Simulation summary

Formula & System & Functional & Remark & (+1/0) charge transition level above the VBM of GaN [eV] \\
\hline
V_O defect in the interface region of Al2O3 on GaN(0001) & a-Al2O3/GaN(0001) Ga-face, interface 1, 2.7 Å into the a-Al2O3, site bonded to 3 Al & TASK & one site in one model; a metastable level in HSE06; a nearby site is lower; a lower state of another sort isn't counted; the carrier is trapped on other atoms nearby; not converged with the cell's size; the same calculation in HSE06 missed its lab check & 2.81 \\